Simulation summary

Crystal  Space group  Theory  Remark  Bulk modulus divided by modulus of rigidity  P-wave velocity VP [km/s]  Transverse sound velocity [km/s]  Average sound speed v_avg [km/s]  Debye temperature [K]  Theoretical minimum κL [W/(m·K)]
intermetallic Ag4Al5  P-1  r2SCAN  metallic, and in good metals electrons carry most of the heat  3.16  4.71  2.22  2.50  293  0.79
cesium iron oxide (Cs4FeO3)  P-1  r2SCAN+U+rVV10  -  3.07  2.89  1.38  1.55  156  0.36
colquiriite-type LiCaCrF6  -  r2SCAN+U  -  2.08  5.99  3.24  3.62  468  1.3
intermetallic ZrRh6Ga5  Cmmm  r2SCAN  metallic, and in good metals electrons carry most of the heat  2.78  5.43  2.68  3.00  369  1.0
intermetallic Nb2RhGa3  P6_3/mmc  r2SCAN  metallic, and in good metals electrons carry most of the heat  2.04  5.80  3.16  3.52  423  1.1
intermetallic Co3Zn5  Cmmm  r2SCAN  metallic, and in good metals electrons carry most of the heat  2.38  5.03  2.61  2.92  374  1.1
Na2Te2O7  Imma  r2SCAN  -  1.39  6.63  4.02  4.44  571  1.5
MgZrCuAu  F-43m  r2SCAN  metallic, and in good metals electrons carry most of the heat  2.72  4.46  2.21  2.48  285  0.74
intermetallic Zr2MnAg  P4/mmm  r2SCAN  metallic, and in good metals electrons carry most of the heat  2.25  4.51  2.38  2.67  295  0.72
Ba4InP4  P42/nmc  r2SCAN+rVV10  metallic, and in good metals electrons carry most of the heat  2.58  3.83  1.94  2.17  202  0.42
intermetallic TaPtAl  F-43m  r2SCAN  -  2.15  5.02  2.69  3.01  339  0.83
intermetallic La2Zn2In  P4/mbm  r2SCAN  metallic, and in good metals electrons carry most of the heat  2.07  3.57  1.94  2.16  218  0.48